r2SCAN+rVV10 predicts that SnMgN₂ [P3m1] (remark: without LO-TO splitting) has a highest-frequency Γ mode without LO–TO splitting of 670 cm⁻¹. PBE gives Al₃Ag₂La [P6/mmm] (remark: without LO-TO splitting) a highest-frequency Γ mode without LO–TO splitting of 368 cm⁻¹.